Computed values

Ni$_{5}$As$_{2}$ (space group Ibam, orthorhombic) / PBEsol / energy of formation: -0.3 eV/atom; vs measured: Ni5As2 (P63cm): formation enthalpy -251.1 kJ/mol (single crystal, 298.15 K)
CdHg$_{2}$S$_{3}$ (space group Cc, monoclinic) / PBEsol / energy of formation: -0.3 eV/atom
RbGaSbH (space group P3m1, trigonal) / HSE06 / energy of formation: -0.4 eV/atom
ordered Sr$_{1.5}$Ca$_{0.5}$AuO$_{2}$Cl (space group Pm, monoclinic) / LDA (remark: doubtful: it includes the strain energy of another functional's geometry) / energy of formation: -2.3 eV/atom
ordered Mo$_{0.75}$W$_{0.25}$Pt$_{2}$ (space group Immm, orthorhombic) / PBEsol / energy of formation: -0.2 eV/atom
ordered InAs$_{0.25}$Sb$_{0.75}$ (space group C2/m, monoclinic) / r2SCAN+D3(BJ)-ATM (remark: doubtful: it includes the strain energy of another functional's geometry) / energy of formation: -0.1 eV/atom
ordered Ga$_{0.5}$Al$_{0.125}$In$_{0.375}$As$_{0.75}$Sb$_{0.25}$ (space group Cm, monoclinic) / N12 (remark: doubtful: it includes the strain energy of another functional's geometry) / energy of formation: -0.2 eV/atom
SrPdSi$_{3}$ (space group I4mm, tetragonal) / r2SCAN / energy of formation: -0.5 eV/atom
Ta$_{3}$Ir$_{5}$ (space group Pbam, orthorhombic) / r2SCAN (remark: doubtful) / energy of formation: -0.7 eV/atom
Ba$_{2}$Zn (space group I4/mmm, tetragonal) / HSE06 (remark: doubtful: it includes the strain energy of another functional's geometry) / energy of formation: -0.1 eV/atom
CdSn$_{2}$O$_{2}$Br$_{2}$ (space group C2/m, monoclinic) / rVV10 / energy of formation: -1.3 eV/atom
TaMoSe$_{3}$Te (space group Cm, monoclinic) / HSE06+D3(BJ) (remark: doubtful: it includes the strain energy of another functional's geometry) / energy of formation: -0.7 eV/atom
Sr$_{3}$Sc$_{2}$O$_{5}$Te (space group P4/mmm, tetragonal) / PBEsol / energy of formation: -3.0 eV/atom
RbCaVI$_{6}$ (space group P312, trigonal) / r2SCAN / energy of formation: -1.4 eV/atom
RbK2Ag3C6 (space group C2/m, #12) / TM / energy of formation: 0.4 eV/atom
TiNiGe (space group P-62m) / r2SCAN / energy of formation: -0.7 eV/atom